Computed values

## C3NH5Br (P-1, no. 2), atomically thin sheet, 1L
r2SCAN+D3(BJ) results
remark: doubtful: two programs disagree under rVV10
hole mass (harmonic mean over directions): 3.668 m_e